We ran PET-MAD-S 1.6 (machine-learned potential) on InGa2BP4 (P3m1) (P3m1 order with 40% unlike pairs) and found that its total energy with respect to the P3m1 configuration with 20% unlike-atom pairs is -1.706 meV/atom. When ordered MoS1.5Te0.5 (P-6m2, #187) (P3m1 order with 15% unlike pairs) is calculated with DFT-PBE (remark: doubtful: it includes the strain energy of another functional's geometry), the total energy with respect to the P3m1 configuration with 20% unlike-atom pairs is 7.405 meV/atom. We ran DFT-PBEsol on Cd2Hg3ZnTe6 (P3m1, #156) (P3m1 order with 10% unlike pairs) and found that its total energy with respect to the P3m1 configuration with 20% unlike-atom pairs is 0.445 meV/atom. When ordered CdS0.25Se0.25Te0.5 (P3m1, #156) (P3m1 order with 10% unlike pairs) is calculated with LAK (remark: doubtful: it includes the strain energy of another functional's geometry), the total energy with respect to the P3m1 configuration with 20% unlike-atom pairs is -1.500 meV/atom.